Calculated properties

formula	space group	theory	remark	result
orthorhombic ScZr2N2	Immm	DFT-r2SCAN	-	average volume per atom 14.5 Å³/atom
trigonal InSb4Te7	P-3m1	r2SCAN+rVV10, for the best-conducting or the mean polarisation	above a zero of ε1 at 0.22 eV that is too damped to count	lowest plasmon energy (best-conducting or mean polarization) 16.09 eV
tetragonal ordered AlSb0.5As0.5	I-42d	HSE06+D3	-	magnetic moment per atom 0.00 Bohr magnetons per atom
defect chalcopyrite HgGa2Te4(103) surface	I-4	r2SCAN+rVV10	-	γ_surf 0.48 J/m^2
Ba3Ta6Si4O26	P-62m	DFT-HSE06	-	calculated E_g^dir 4.64 eV; calculated energy gap including spin-orbit interaction 4.62 eV; D_calc 6.15 g/cc; formation energy ΔE_cp relative to the most competing phases -24 meV/atom
orthorhombic YHf3N4(201) surface	Cmmm	DFT-r2SCAN	-	γ_surf 1.53 J/m^2
Ag2SnSe2S	Cmc21	Slack's formula on r2SCAN+rVV10's elastic constants	-	Slack-model lattice thermal conductivity κ_L at room temperature 0.3 W m⁻¹ K⁻¹
YMg3Rh	P21/m	DFT-r2SCAN	-	shear modulus 21 GPa; E-modulus 56 GPa
Li2Ba6Zn	Fmmm	DFT (LDA)	-	D_calc 4.13 g/cc; formation energy ΔE_cp relative to the most competing phases 34 meV/atom; DOS at E_F 1.18 per eV per atom
orthorhombic HfZrO(110) surface	Pmn2_1	DFT-r2SCAN	-	γ_surf 1.82 J/m^2
triclinic Ti2ON2(111) surface	P1	r2SCAN+rVV10	-	γ_surf 1.46 J/m^2
trigonal Ge2SiAs3	P-3m1	r2SCAN+rVV10	-	heat of formation 0.13 eV atom⁻¹